C4H20B4Cl2N2O6 (P-1), +0.8% uniaxial strain along [010]; HSE06+D3; volume per atom: 9.5 A^3/atom
PrPtPdMg (#186); GGA-PBEsol; magnetic moment: 0.53 Bohr magnetons per atom
AgSb2Br12 (#2), +2.4% biaxial strain in the (001) plane, other dimensions held; r2SCAN+D3(BJ); mean nearest-neighbour distance: 2.568 angstrom; shortest Br–neighbor distance in the first coordination shell: 2.512 angstrom; d_max from Br to its first coordination shell: 2.770 angstrom
W3S2Se4 (P3m1); HSE06+D3 (remark: doubtful); directionally averaged hole effective mass (harmonic mean): 0.819 m_0
Sc2CoPb (#123); GGA-PBEsol; formation energy from the elements: -0.37 eV/atom
Ge7Si2C3 (#8); MACE-MPA-0 (machine-learned potential); B_0: 135 GPa
Pt2CuAgGa4 (#6), on the lattice of Pt2AgAuGa4; GGA-PBEsol; mean nearest-neighbour distance: 2.540 angstrom; avg. NN distance at the Cu site (10 neighbors): 2.768 angstrom
cubic ScN, +0.75% biaxial strain in the (110) plane; r²SCAN; theoretical minimum direct band gap: 1.253 eV [measured: unstrained ScN (rock-salt, Fm-3m): smallest direct gap 2.1 eV]
TaSb (#198), on the lattice of ScSb; PET-OMat-S (machine-learned potential); Hill shear modulus: 9.24 GPa; VRH Young's modulus: 26.40 GPa; elastic stiffness constant C11: 69.53 GPa; elastic stiffness constant C12: 58.10 GPa; elastic stiffness constant C44: 12.74 GPa; ν (Hill average): 0.429
MnNi3Al2 (#164); SevenNet-l3i5 (machine-learned potential); volume per atom: 12.1 A^3/atom
Sc2In3YP6 (#156); r²SCAN; mass density: 4.774 g/cm^3; mean nearest-neighbour distance: 2.723 angstrom; a-axis lattice constant: 3.888 angstrom; unit cell dimension c: 18.84 angstrom; avg. NN distance at the P site (6 neighbors): 2.740 angstrom
HfPt2Se6 (C2/m); rSCAN (remark: doubtful: it includes the strain energy of another functional's geometry); formation energy from the elements: -0.77 eV/atom
FrMnBi (#129); GGA-PBEsol; volume per atom: 35.0 A^3/atom
BaLuCuS2Se (#63); r²SCAN; theoretical minimum direct band gap: 1.469 eV
RuO4 (#15), -3% biaxial strain in the (100) plane, other dimensions held; HSE06+D3(BJ); theoretical bandgap energy: 3.38 eV
MgAg2SiSe4 (#121); HSE; theoretical minimum direct band gap: 1.864 eV; directionally averaged hole effective mass (harmonic mean): 0.818 m_0